BaSnZnSb2 in Cmc21 was studied in OFR2 (remark: doubtful: it includes the strain energy of another functional's geometry), where its formation energy per atom equals -0.49 eV/atom.

TiVO3 in R3c was studied in AM05 (remark: not the ground state; doubtful: it includes the strain energy of another functional's geometry), where its formation energy per atom equals -2.65 eV/atom.

Within PBEsol, PdNi2Au3Sn6 in P-3m1 is found to have a formation energy per atom of -0.32 eV/atom.

HfNbCSn in P-3m1 was studied in HSE06 (remark: doubtful: it includes the strain energy of another functional's geometry), where its formation energy per atom equals -0.71 eV/atom.

Within PET-OMat-S (machine-learned potential), Hf2Zr7TiZn10 in I4mm is found to have a formation energy per atom of -0.26 eV/atom.

Within optB86b-vdW, Hf4CuP in P4/mcc (remark: doubtful: it includes the strain energy of another functional's geometry) is found to have a formation energy per atom of -0.55 eV/atom.

Sb2AsTeSe in C2/m was studied in rev-vdW-DF2, where its formation energy per atom equals -0.10 eV/atom.

InSb3S2Te4 in P1 was studied in optB86b-vdW (remark: doubtful: it includes the strain energy of another functional's geometry), where its formation energy per atom equals -0.20 eV/atom.

InGaAl4Se6 in Cm was studied in r2SCAN (remark: doubtful: it includes the strain energy of another functional's geometry), where its formation energy per atom equals -0.77 eV/atom.

HfZn3Al3 in R-3m was studied in PBEsol, where its formation energy per atom equals -0.14 eV/atom.

Within r2SCAN+rVV10, Sc2HfNiCu2Al3 in Amm2 is found to have a formation energy per atom of -0.55 eV/atom.

Within PET-OMat-S (machine-learned potential), Mg2Pd3Sb in P-3m1 is found to have a formation energy per atom of -0.64 eV/atom.

CrFeCo2 in I-4m2 was studied in PBEsol (remark: doubtful), where its formation energy per atom equals 0.02 eV/atom.

Within LDA, Sc2Ni6Ge in C2/m (remark: doubtful: it includes the strain energy of another functional's geometry) is found to have a formation energy per atom of -0.48 eV/atom.

Within BLYP, HfTiRh6In4 in Amm2 (remark: doubtful: it includes the strain energy of another functional's geometry) is found to have a formation energy per atom of -0.50 eV/atom.

Within PET-OMAD-S (machine-learned potential), Ag3Al7 in C2/m is found to have a formation energy per atom of -0.03 eV/atom.